First-principles data

Task: estimate the PET-OMat-S (machine-learned potential) result for Fe5Co4Pt in P4/mmm (+3.6% uniaxial strain along [001]).
Answer: E(ε) − E(0) 5.246 meV/atom and σ (uniaxial, tension positive) 4.006 GPa

Task: estimate the r²SCAN result for monoclinic Na2CaHfTe4 in #10 (biaxial ε∥ = +1%, (010) plane).
Answer: E(ε) − E(0) 1.213 meV/atom and mean in-plane stress σ∥ (positive = tensile) 0.624 GPa

Task: estimate the MEAM (force field) result for tetragonal SiC in #115 (+1% biaxial (001) strain at constant perpendicular cell length).
Answer: E(ε) − E(0) 3.249 meV/atom and mean in-plane stress σ∥ (positive = tensile) 4.924 GPa

Task: estimate the PET-OMAD-S (machine-learned potential) result for monoclinic Ca2Fe2Pb2C in #12 (biaxial ε∥ = -1.5%, (001) plane).
Answer: E(ε) − E(0) 1.822 meV/atom and mean in-plane stress σ∥ (positive = tensile) -0.954 GPa

Q: What does CHGNet 0.3.0 (machine-learned potential) give for tetragonal Mn4CoPtNi4 in #83 (biaxial ε∥ = +3%, (001) plane) (remark: not the ground state)?
A: The E(ε) − E(0) is 0.898 meV/atom and the mean in-plane stress σ∥ (positive = tensile) is 0.302 GPa.

Q: What does MACE-MPA-0 (machine-learned potential) give for monoclinic MnFe3PtNi3 in #8 (strained +2.4% in shear between [010] and [001]) (remark: not the ground state)?
A: The E(ε) − E(0) is 2.039 meV/atom and the shear stress σs is 2.236 GPa.

Task: estimate the r2SCAN+D3(BJ) result for C8H7BrO2 in P-1 (-2% biaxial strain in the (001) plane).
Answer: E(ε) − E(0) 0.490 meV/atom and mean in-plane stress σ∥ (positive = tensile) -0.393 GPa

Task: estimate the PBEsol result for rhombohedral In4Al3Sb2As5 in #160 (biaxial ε∥ = -2.4%, (10-10) plane).
Answer: E(ε) − E(0) 10.20 meV/atom and mean in-plane stress σ∥ (positive = tensile) -2.570 GPa

Task: estimate the vdW-DF-C09 result for trigonal ZnHgSSe in #156 (biaxial ε∥ = -4.5%, (10-10) plane).
Answer: E(ε) − E(0) 22.83 meV/atom and mean in-plane stress σ∥ (positive = tensile) -3.513 GPa

Q: What does PBEsol give for monoclinic InAl3N4 in #6 (+3% biaxial (001) strain at constant perpendicular cell length)?
A: The E(ε) − E(0) is 25.84 meV/atom and the mean in-plane stress σ∥ (positive = tensile) is 11.37 GPa.

Q: What does rev-vdW-DF2 give for trigonal Hf2WS2Se4 in #156 (+2.4% uniaxial strain parallel to [1-100])?
A: The E(ε) − E(0) is 4.644 meV/atom and the σ (uniaxial, tension positive) is 2.873 GPa.

Q: What does MACE-MPA-0 (machine-learned potential) give for cubic Cs2LiYI6 in #225 (uniaxial [110] strain of +2%, laterally clamped)?
A: The E(ε) − E(0) is 1.060 meV/atom and the σ (uniaxial, tension positive) is 0.364 GPa.

Task: estimate the MACE-MPA-0 (machine-learned potential) result for cubic CsRbNaYCl6 in #216 (biaxial ε∥ = -1.6%, (001) plane).
Answer: E(ε) − E(0) 2.371 meV/atom and mean in-plane stress σ∥ (positive = tensile) -0.776 GPa

Q: What does PET-OMat-S (machine-learned potential) give for orthorhombic CsLaCdTe3 in #63 (uniaxial [100] strain of +1.5%, laterally clamped)?
A: The E(ε) − E(0) is 1.137 meV/atom and the σ (uniaxial, tension positive) is 0.567 GPa.

Task: estimate the r²SCAN result for rhombohedral CsBrF6 in #166 (+3% uniaxial strain parallel to [0001]).
Answer: E(ε) − E(0) 0.290 meV/atom and σ (uniaxial, tension positive) 0.437 GPa

Q: What does PET-MAD-S 1.6 (machine-learned potential) give for trigonal In3Ga4BSb8 in #156 (+1.2% uniaxial strain parallel to [11-20])?
A: The E(ε) − E(0) is 0.835 meV/atom and the σ (uniaxial, tension positive) is 0.772 GPa.